Hg2Zn3Se4Te [R3m], (010) surface, 4.2 Å film by DFT-HSE06 -> electron affinity 3.58 eV
beta-strontium cyanamide(10-10) surface, 6.8 Å film by DFT (LDA) -> electron affinity 3.46 eV
cesium palladium hydride (Cs<sub>2</sub>PdH<sub>2</sub>) [Pnnm, orthorhombic], (001) face, 13.6 Å film by DFT (LDA) -> electron affinity 1.63 eV
hafnium tin oxide (HfSnO<sub>4</sub>), (001)-oriented slab, about 10 Å thick (on the ordered crystal's own axes) by DFT-r2SCAN -> electron affinity 4.14 eV
SrMg2F6 [P-31m], (11-20) surface, 5.2 Å film by DFT (LDA) -> electron affinity 2.12 eV
GaAlPAs [P3m1], (11-20) surface, 5.9 Å film by DFT-r2SCAN -> electron affinity 4.53 eV
YSiTe<sub>3</sub> [P-31m, trigonal], two-dimensional crystal, 1 layer by optB88-vdW -> electron affinity 4.77 eV
ZnGePAs [Cc], (010) surface, 3.9 Å film by DFT-PBEsol -> electron affinity 4.38 eV
RbKSc<sub>2</sub>As<sub>2</sub>O(100) surface [I4mm, tetragonal], 8.7 Å film by r2SCAN+D3(BJ)-ATM -> electron affinity 1.58 eV
RhSbSe<sub>4</sub> [C2/m, monoclinic], two-dimensional crystal, 1 layer by HSE06+D3 -> electron affinity 4.82 eV
ordered Ga<sub>0.25</sub>Al<sub>0.75</sub>P<sub>0.5</sub>Sb<sub>0.5</sub>(010) surface [Cm, monoclinic], 10.3 Å film by TM -> electron affinity 4.38 eV
cotunnite-type manganese difluoride(001) surface, 13.7 Å film by vdW-DF2 (remark: not the ground state) -> electron affinity 4.31 eV